monoclinic TbFeSi2 (P2_1/m); DFT-r2SCAN; mean atomic volume: 16.3 Å^3/atom
Ti5Ga3O (P63/mcm); DFT-r2SCAN; mean atomic volume: 14.4 Å^3/atom